Computed values

dimerized silicon (100)-(2×1) whose dimers each carry one hydrogen atom and one OH group, the latter always on the same side of the row, reaction O-H* + O-Sn(NMe2)3* → (O)2Sn(NMe2)2* + HNMe2 (later ligand exchange; following O-H* + Sn(NMe2)4 → O-Sn(NMe2)3* + HNMe2; the grafted Sn is bonded to one O of the surface), 1.18 nm² supercell by r2SCAN+rVV10 => zero-point correction to the activation barrier 0.00 eV
α-Al2O3, W-for-Al substitution, total magnetic moment 0 μB for q = +3 and 1 μB for q = +2 by r2SCAN + one-dimensional multiphonon theory with HSE06 coupling (remark: a lower state was found; the repulsion is overstated; such values missed their lab check badly, and real capture can be far faster) => direct multiphonon capture cross-section at 300 K (hole capture at charge +2) 1.2e-23 cm²
adsorbed-state dissociation Ru(CH2C(CH)CH2)* → Ru* + CH2C(CH)CH2* on RuAl(110) terminated by both Al and Ru by rev-vdW-DF2 (remark: this method puts whole depositions too far uphill) => reaction energy (each species adsorbed separately) 0.56 eV
hafnon (HfSiO4), complex formed by a N-for-O substitution and a Ti-for-Hf substitution, charge +1, atom: N with 1 O at 1.51 Å, 1 Si at 1.77 Å, 1 Ti at 2.16 Å and 1 Hf at 2.30 Å, part of the defect by HSE06 ΔSCF on r2SCAN geometries (remark: such values missed their lab check) => core-level N 1s binding-energy shift (relative to N on O's site at charge -1) 4.68 eV
(-111) face of monoclinic-phase HfO2 hydroxylated to 2.3 terminal and 2.3 bridging OH nm⁻² with 2.3 coadsorbed H2O nm⁻², surface Hf atom (bonded to 6 O, and to N of the adsorbate; 1.9 Å below the adsorbate-free surface's top heavy atom) beside intact adsorbed Hf(NMe2)4, 0.76 nm⁻² coverage by PBEsol ΔSCF on r2SCAN+rVV10 geometries (remark: its lab check passed, but had no case like this; its calibration, in a metal, may not carry over; at best metastable, as a reacted form is lower; a bond of the surface opens; less sure for a transition metal in a compound) => core-level Hf 4f7/2 binding energy (from the vacuum level of the adsorbate-free surface, calibrated to one measured line) 20.54 eV
amorphous In-Ga-Zn oxide (In:Ga:Zn = 1:4:1), O atom (bonded to 2 In, 1 Ga and 1 Zn at 1.85 to 2.34 Å), defect-free, quenched sample 5 by r2SCAN with semicore states (remark: such values missed their lab check; a learned potential made the glass) => quadrupole coupling C_Q of ¹⁷O 3.61 MHz
bare (111)-oriented gold surface, ordered monolayer of the sulfonic acid C10H5F17O3S (R-SO3H → RSO3* + ½ H2, R = 1H,1H,2H,2H-perfluorodecyl), grafting density 3.43 molecules/nm², 1 per simulation cell by rev-vdW-DF2 (remark: without the herringbone reconstruction) => number of gauche bonds in the tails 0 per cell, mean number of bonds to the surface 2 per molecule, mean bond length from the molecule's O to the surface's Au 2.30 Å
gaseous Nb(NtBu)(OH), name: (tert-butylimido)(hydroxo)niobium by G0W0@ωB97X-D3(BJ)//ωB97X-D3(BJ) (remark: not checked against measurements; a ground state's spin is unsure) => binding energy of occupied level 19 (counted from the highest, with levels of like energy grouped) 29.6 eV, binding energy of occupied level 20 (counted from the highest, with levels of like energy grouped) 39.0 eV
gaseous InBr3(C2H4)⁻, doublet, in loosely held pieces, anion of: tribromo(ethylene)indium by ωB97X-D3(BJ) => zero-point energy 1.471 eV
amorphous indium gallium oxide with an atomic In:Ga ratio of 1:5, In atom (bonded to 5 O; 3.67 Å from the defect) at an O vacancy (charge 0; the missing O was bonded to 1 In and 2 Ga; nearest metals Ga at 1.4 Å, In at 1.7 Å, Ga at 2.6 Å, Ga at 3.5 Å and Ga at 3.5 Å) by r²SCAN (remark: not checked against measurements; a learned potential made the glass; includes a lasting rearrangement of the glass; with the core hole its sign may differ) => initial-state In 1s binding-energy shift (relative to its element's mean in the defect-free film) -0.03 eV, initial-state In 1s binding-energy shift (relative to the same atom without the defect) -0.35 eV
tetragonal SrTiO3 (I4/mcm), Mg-for-Ti substitution, net magnetization 0 μB (q = 0), 1 μB (q = -1), metastable geometry for q = -1 by DD-r2SCAN (remark: one charge is never the lowest (negative U); one vibration describes it poorly; depends on the cell's size; may include a distortion of the host itself; from an extrapolated curve; such values missed their lab check) => Huang Rhys factor (charge 0, from the geometry of charge -1) 61, Huang Rhys factor (charge -1, from the geometry of charge 0) 140
amorphous In-Ga-Zn oxide (In:Ga:Zn = 3:2:1), Ga atom (bonded to 5 O; to 4 O without the defect; 3.93 Å from the defect) at an O vacancy holding two H (charge 0; as two H on metals; the missing O was bonded to 3 In and 1 Ga; nearest metals In at 2.1 Å, Ga at 2.2 Å, In at 2.4 Å, In at 2.4 Å and Ga at 3.7 Å) by r²SCAN (remark: not checked against measurements; a learned potential made the glass; with the core hole its sign may differ) => initial-state Ga 1s binding-energy shift (relative to its element's mean in the defect-free film) -0.40 eV, initial-state Ga 1s binding-energy shift (relative to the same atom without the defect) -0.22 eV
4H-SiC (P63mc), complex formed by a Cl-for-C substitution and a vanadium-for-Si substitution, 4H polytype, charge -1, spin 3/2, on the hexagonal site of C and the hexagonal site of Si, about Cs symmetry, nucleus: Si with 4 C at 1.85 to 1.90 Å, 2.78 Å from the atom with the most spin, mean of 2 alike by PBEsol on HSE06 geometries => net spin on the atom (in its Voronoi cell) 0.066 electrons
(111)-oriented aluminum with 21.8 × 10¹⁴ oxygen atoms/cm² added to its bare surface, recoil ejection of AlO from the surface, recoil of 15.28 eV along the outward normal given to the entire AlO group with the ligands it shares with neighbours, 4 Al–Al, 3 Al–O and 2 O–Al surface bonds, Al 0.66 Å beneath the top atom, cell area 0.83 nm², 0 K, one trajectory by r2SCAN molecular dynamics => force pulling the AlO back (at 66.61 fs) 1.48 eV/Å, force pulling the AlO back (at 83.74 fs) 0.70 eV/Å, force pulling the AlO back (at 102.73 fs) 0.37 eV/Å
aqueous [Ga(H2PO4)3(H2O)3], octahedral, singlet, ligand bound by 3 phosphoryl O, protonated at phosphoryl O ×6; ligand, in any protonation state: phosphate by B3LYP-D4/C-PCM with no outer waters (remark: a structure keeps a stray imaginary mode) => highest harmonic wavenumber 3803 cm-1
hexagonal BN, complex formed by a C-for-B substitution and a Mg-for-B substitution, at the measured lattice, charge +1, spin 1/2, about C1 symmetry, nucleus: B with 3 N at 1.42 to 1.44 Å, 1.42 Å from the atom with the most spin by PBEsol on HSE06 geometries => isotropic ¹¹B hyperfine coupling a -10.0 MHz, axial ¹¹B hyperfine coupling b (A∥ = a + 2b) 2.81 MHz, quadrupole coupling eQVzz/h of ¹¹B 3.48 MHz, net spin on the atom (in its Voronoi cell) 0.004 electrons
MoSi2 (I4/mmm), S migration by the interstitial mechanism, in the fastest direction, within the (001) plane by PBEsol + harmonic transition-state theory on rescaled r2SCAN geometries and vibrations (remark: not checked against measurements; most of the impurity would be trapped at vacancies, so a measured diffusivity would be lower) => log10 of the diffusivity in m²/s (100 °C) -20.8, log10 of the diffusivity in m²/s (400 °C) -14.6, log10 of the diffusivity in m²/s (800 °C) -11.7, activation energy of diffusion (Arrhenius slope at 400 °C) 1.03 eV, log10 of the diffusion prefactor D0 in m²/s (400 °C) -6.9
Pd 5-atom cluster supported on TiN(111) with a complete F layer occupying the next layer of N sites, best structure from the search, no reaction with the substrate by r2SCAN+rVV10 (remark: this method missed its lab check; rests on an intact structure that is metastable against reacting with the surface; an idealized termination) => binding energy per atom against isolated adatoms (positive if bound) 1.11 eV, energy to detach one atom as an isolated adatom 1.54 eV, binding energy per atom against free atoms (positive if bound) 2.22 eV, energy to split into adsorbed clusters of 3 and 2 atoms 3.86 eV
gaseous BMe2Ph, name: dimethyl(phenyl)borane by binary-encounter-Bethe (BEB) theory on Hartree-Fock orbitals with an ωB97M-V threshold (remark: not checked against measurements) => total electron-impact ionization cross section at 10 eV 0.307 Å², total electron-impact ionization cross section at 12 eV 1.04 Å², total electron-impact ionization cross section at 15 eV 2.81 Å², total electron-impact ionization cross section at 20 eV 7.10 Å², total electron-impact ionization cross section at 30 eV 13.5 Å², total electron-impact ionization cross section at 50 eV 18.9 Å²
alpha-quartz SiO2 (P3221), Hf on Si's site next to interstitial Li, charge +1, atom: Hf with 4 O at 1.90 to 1.97 Å, part of the defect by HSE06 ΔSCF on r2SCAN geometries (remark: such values missed their lab check, which had only other elements; the frozen core may make Hf's shifts 10 to 20% too large) => core-level Hf 4f binding-energy shift (relative to Hf on Si's site at charge 0) 1.32 eV
β-Si3N4 (P63/m), Ta-for-Si substitution, optimal growth conditions for doping, Ta at -1.67 eV and Si at -1.6 eV on a chemical-potential scale where the pure elements are 0 by r2SCAN with HSE06 band edges (remark: an unsure finite-size correction; not checked against measurements) => formation energy with Fermi level at valence band top (charge -3) 17.05 eV
PdSi (Pnma), MnP-type structure, axes b < a < c, in tension along [100], other stresses relaxed by GGA-PBEsol (remark: not checked against measurements; in r2SCAN an instability sets in before the peak) => engineering tensile strain at the peak stress 21.4 %
amorphous indium gallium zinc oxide with an atomic ratio of In:Ga:Zn = 2:3:1, In atom (neighbours O at 2.07, 2.09, 2.09, 2.16 and 2.59 Å; nearest metal Ga at 3.04 Å; 1.97 Å from the defect) at an O vacancy (charge +1; the missing O was bonded to 1 In and 2 Ga; nearest metals Ga at 1.8 Å, In at 2.0 Å, Ga at 2.2 Å, Zn at 3.0 Å and In at 3.2 Å) by HSE06 on r2SCAN geometries (remark: not checked against measurements; a learned potential made the glass; this method's Ga and In couplings were 30 to 70% too small in two measured radicals; the isotropic part lacks core polarization; this form is never the stable one in HSE06) => isotropic ¹¹⁵In hyperfine coupling 835 MHz, principal ¹¹⁵In hyperfine value (smallest in size) 785 MHz, principal ¹¹⁵In hyperfine value (middle in size) 791 MHz, principal ¹¹⁵In hyperfine value (largest in size) 929 MHz
diamond (C), Si-vacancy complex, charge -1, spin 1/2, about C2h symmetry, nucleus: C with 4 C at 1.53 to 1.55 Å, 2.47 Å from the atom with the most spin, mean of 4 alike by DD-PBE0 on HSE06 geometries => isotropic ¹³C hyperfine coupling a 5.99 MHz, axial ¹³C hyperfine coupling b (A∥ = a + 2b) 1.99 MHz, net spin on the atom (in its Voronoi cell) 0.013 electrons
Mo(110) with no preadsorbed species, band of the symmetric C-H stretch of CH3 bonded to O (one mode per cell) at the reacting site before the step OMe* → H2C=O* + H* (earlier: OMe is adsorbed alone), cell area 1.1 nm² by rev-vdW-DF2 (remark: not checked against measurements) => infrared intensity (per cell, field normal to the surface) 18 km/mol
m-Hf0.5Zr0.5O2 (-111) slab in vacuum (P21/c, 6 cation layers), Hf and Zr in alternate planes, with 2 H2O taken up on each face, doped with 1 Sr for Hf and 1 O vacancy per 44 Å² cell, dopants in the middle layers by PBEsol on r2SCAN+rVV10 geometries (remark: not checked against measurements; sensitive to the arrangement of H; its sign can depend on which middle layer the dopants took) => change on doping in the vacuum-level step (face with the higher vacuum level before doping minus face with the lower vacuum level before doping) -0.09 eV
short-circuited TiN(111)/wz-Al0.67Sc0.33N(0001)/TiN(111) heterostructure with each electrode terminated by its Ti plane, 8 cation planes thick, ordered alloy with zigzag chains of the rarer cation, rock-salt TiN strained to fit the film, abrupt single-domain model, polarized from bottom to top, with one added N atom in the layer of cation plane 3 from the bottom, one per 55 Å², neutral cell, planes counted from the interface that the polarization points away from by r2SCAN+rVV10 (remark: not checked against measurements; the electrode is strained by up to 5.6%) => out-of-plane polar cation-anion offset in cation plane 7 0.50 Å, out-of-plane polar cation-anion offset in cation plane 8 0.54 Å
gas-phase dissociation WCl5(OSiMe3) → WCl5 + OSiMe3 by PBE0-D3(BJ)//ωB97X-D3(BJ) (remark: not checked against measurements) => bond dissociation energy at 0 K 3.50 eV
clean InAs(001)-β2(2×4), reaction GaCl3(g) → GaCl2* + Cl* (dissociative adsorption) at the two atoms of one dimer (bare As and bare As), upper dimer, 2.96 nm² supercell by RPBE//r2SCAN+rVV10 (remark: not checked against measurements) => adsorption energy before reaction (negative if bound) -0.75 eV, reaction energy (from the separated reactants to the product) 0.91 eV, reaction energy (from the separated reactants to the product, at the best site found) 0.38 eV
OH-terminated amorphous InGaZnO4 (6.9 OH nm⁻²), band of the Hf-O stretch of OH bonded to Hf and In (one mode per cell) at the reacting site before the step O-HfCl3* + H2O → O-HfCl2(OH)* + HCl (earlier: HfCl4 binds at O-H and loses Cl as HCl), cell area 1.2 nm² by rev-vdW-DF2 (remark: one small patch, and a learned potential made the glass; other bonds also changed, which the equation doesn't show) => mean length of the stretching bonds 2.012 Å
amorphous indium gallium oxide with an atomic In:Ga ratio of 3:1, O atom (bonded to 1 In and 2 Ga at 1.88 to 2.11 Å), defect-free, melt-quenched sample 6 by LAK on r2SCAN geometries (remark: such values missed their lab check; a learned potential made the glass) => quadrupole coupling C_Q of ¹⁷O 2.69 MHz
AlN, complex formed by a C-for-N substitution and a Hf-for-Al substitution, ground-state configuration in each charge state by HSE (remark: not checked against measurements) => transition level above valence band (+1/0) 1.03 eV, pressure coefficient of the transition level's height above the valence band (+1/0) 2 meV/GPa, pressure coefficient of the transition level's depth below the conduction band (+1/0) 42 meV/GPa